First-principles data

When a neutral Sc-on-Al antisite defect (Sc_Al) in cubic Al2ScLa in Fm-3m (vs. pure elements, 32 atoms/cell) is calculated with r²SCAN, the formation enthalpy is 0.7 eV. When a neutral Te-on-S antisite defect (Te_S) (site 4 of 4) in a sheet of MoW2S4Te2 (vs. pure elements, 27 atoms/cell) is calculated with GGA-PBEsol, the formation enthalpy is 1.1 eV. We ran r2SCAN+rVV10 on a neutral Te-on-Pb antisite defect (Te_Pb) in monoclinic Cd3PbSe2Te2 in Pm (vs. pure elements, 32 atoms/cell) (remark: doubtful: it includes the strain energy of another functional's geometry) and found that its formation enthalpy is 1.9 eV. We ran PET-OMat-S (machine-learned potential) on a neutral Pd monovacancy (V_Pd) (site 1 of 4) in tetragonal Pd9MnCa2 in P4/mmm (vs. pure elements, 24 atoms/cell) and found that its formation enthalpy is 1.2 eV. We ran r2SCAN+D3(BJ) on a neutral Pt monovacancy (V_Pt) (site 5 of 5) in trigonal ordered PtSSe0.8Te0.2 in P3m1 (vs. pure elements, 45 atoms/cell) and found that its formation enthalpy is 3.6 eV. We ran r²SCAN on a neutral Cu monovacancy (V_Cu) in orthorhombic cuprous chromite in Cmcm (vs. pure elements, 32 atoms/cell) (remark: doubtful) and found that its formation enthalpy is 1.3 eV. We ran LDA on a neutral S vacancy (site 2 of 2) in Cd4SSe3 in P3m1 (48-atom cell, from the pure elements) (remark: doubtful: it includes the strain energy of another functional's geometry) and found that its formation enthalpy is 3.3 eV. When a neutral Sc vacancy in ScZnVO4 in Imma (28-atom cell, from the pure elements) is calculated with GGA-PBEsol, the formation enthalpy is 5.4 eV. When a neutral Al-on-B antisite defect (Al_B) in monoclinic AlGaBN3 in Cc (vs. pure elements, 36 atoms/cell) is calculated with r2SCAN+rVV10 (remark: doubtful: it includes the strain energy of another functional's geometry), the formation enthalpy is -0.9 eV. When a neutral Pb monovacancy (V_Pb) in cubic PbLa3C in Pm-3m (vs. pure elements, 40 atoms/cell) is calculated with optB86b-vdW (remark: doubtful: it includes the strain energy of another functional's geometry), the formation enthalpy is 3.9 eV. We ran HSE on a neutral Fe-on-Rh antisite defect (Fe_Rh) in tetragonal RhFeBaP2 in I-4m2 (vs. pure elements, 25 atoms/cell) (remark: doubtful: it includes the strain energy of another functional's geometry) and found that its formation enthalpy is 1.9 eV. When a neutral Co monovacancy (V_Co) in tetragonal CoHfGe in P4/nmm (vs. pure elements, 24 atoms/cell) is calculated with WC (remark: doubtful: it includes the strain energy of another functional's geometry), the formation enthalpy is 1.4 eV. When a neutral In monovacancy (V_In) (site 2 of 2) in rhombohedral ordered In0.25Ga0.75Sb in R3m (vs. pure elements, 48 atoms/cell) is calculated with r²SCAN (remark: doubtful), the formation enthalpy is 2.0 eV. We ran r2SCAN+rVV10 on a neutral Te vacancy (site 2 of 4) in NbW3Se4Te4 in Pm (24-atom cell, from the pure elements) and found that its formation enthalpy is 2.9 eV. When a neutral Si vacancy (site 5 of 5) in SnSi11 in P31m (36-atom cell, Si-rich) is calculated with AM05 (remark: doubtful: it includes the strain energy of another functional's geometry), the formation enthalpy is 3.3 eV. When a neutral Al-on-Au antisite defect (Al_Au) (next to 4 Al, 6 Au, 3 Mg and 1 Sc) in rhombohedral Al2Au4ScMg in R-3m (vs. pure elements, 32 atoms/cell) is calculated with LDA (remark: doubtful: it includes the strain energy of another functional's geometry), the formation enthalpy is 0.7 eV. When a neutral Sb monovacancy (V_Sb) in a sheet of Sb2Te5 (Sb-rich limit, 35-atom supercell) is calculated with SOGGA (remark: doubtful: it includes the strain energy of another functional's geometry), the formation enthalpy is 1.1 eV. When a neutral P-on-Al antisite in In3AlN2P2 in Pmm2 (32-atom cell, from the pure elements) is calculated with HSE (remark: doubtful: it includes the strain energy of another functional's geometry), the formation enthalpy is 1.7 eV. We ran HSE on a neutral Au-on-In antisite in Au3In4 in I-43d (28-atom cell, Au-rich) (remark: doubtful: it includes the strain energy of another functional's geometry) and found that its formation enthalpy is 0.0 eV. When a neutral Rh-on-Ag antisite in Ba8RhPtAg2 in P2/m (24-atom cell, from the pure elements) is calculated with r2SCAN+SOC (remark: doubtful: it includes the strain energy of another functional's geometry), the formation enthalpy is 0.0 eV. We ran r²SCAN on a neutral H monovacancy (V_H) in hexagonal cesium hydride in P-6m2 (Cs-rich limit, 36-atom supercell) and found that its formation enthalpy is 0.4 eV. We ran GGA-PBEsol on a neutral C monovacancy (V_C) (next to 6 Ti) in tetragonal Ti3NbHfC5 in I4mm (vs. pure elements, 50 atoms/cell) and found that its formation enthalpy is 0.7 eV. We ran GGA-PBEsol on a neutral Ba vacancy (7-fold site) in Ba3MgAg3 in P-1 (28-atom cell, from the pure elements) and found that its formation enthalpy is 1.8 eV. We ran r2SCAN+rVV10 on a neutral Al-on-Sc antisite defect (Al_Sc) in tetragonal AlPt2ScCa in I-4m2 (vs. pure elements, 25 atoms/cell) (remark: doubtful: it includes the strain energy of another functional's geometry) and found that its formation enthalpy is 0.2 eV.